Simulation summary

Crystal  Method  Remark  Rate per path of exchange with a surface atom (25 °C) [s⁻¹]  Rate per path of exchange with a surface atom (100 °C) [s⁻¹]  Rate per path of exchange with a surface atom (250 °C) [s⁻¹]
a single Cu adatom on Al(111) with Si in a quarter of its top layer  transition-state theory on r2SCAN+rVV10  not checked against measurements; the adatom is metastable, as it's lower once it enters or rearranges the surface; it's partly embedded in the top layer; the added element's arrangement is assumed; the prefactor is assumed, and may be tenfold off  1.2e+10  3.8e+10  1.5e+11